rVV10 run on Hg4BrCl5I2 [Fmm2] finished: formation enthalpy = -0.65 eV atom⁻¹
MS2 run on SrCoO6I [P312] finished: formation enthalpy = -1.59 eV atom⁻¹
PBEsol run on Mg2HgGe [Fm-3m] finished: formation enthalpy = -0.21 eV atom⁻¹
vdW-DF-cx run on In5Sb3Te3 [Pmm2] (remark: doubtful: it includes the strain energy of another functional's geometry) finished: formation enthalpy = -0.11 eV atom⁻¹